r2SCAN+U gives orthorhombic Li2 O4 Ti1 V1 [No. 74] a D_calc of 4.04 g cm⁻³ and an E_compound − E_competing phases of 10 meV/atom.
r2SCAN meta-GGA predicts that rhombohedral F4 H1 Sc1 [No. 146] has a shear modulus μ of 13 GPa and a modulus of elasticity of 32 GPa.
r2SCAN meta-GGA gives tetragonal Gd3 Pt5 Se1 [No. 139] a shear modulus μ of 52 GPa and a modulus of elasticity of 137 GPa.
r2SCAN meta-GGA gives monoclinic N4 Ti3 [No. 13] a total magnetic moment per atom of 0.00 Bohr magnetons per atom.
When Li2 Mg1 Se4 Sn1 (orthorhombic) is measured, the density is 3.867 g/cm³ (calculated from X-ray cell). r2SCAN+rVV10 gives tetragonal Li2 Mg1 Se4 Sn1 [No. 121] a D_calc of 3.90 g cm⁻³, an E_compound − E_competing phases of 5 meV/atom and an atomization energy per atom of 3.50 eV atom⁻¹.
HSE06 hybrid DFT gives tetragonal As2 Ba1 Mg2 [No. 139] a calculated Eg of 1.12 eV.
r2SCAN+rVV10 gives orthorhombic N2 Na2 Si1 [No. 72] a volume of 12.3 Å^3/atom.
the Bethe-Salpeter equation (on r2SCAN's bands) gives rhombohedral ordered CsI0.8Br0.2 [No. 166] (gap: HSE06) a BSE-calculated electron–hole binding energy of the lowest-lying spin-singlet exciton of 0.632 eV, an energy separation from S1 to the first bright excitonic state of 0.000 meV, a total oscillator strength f_tot of the first bright exciton of 3.16 per nm³ and a f_osc (first bright exciton, optimal polarization) of 4.7 per nm³.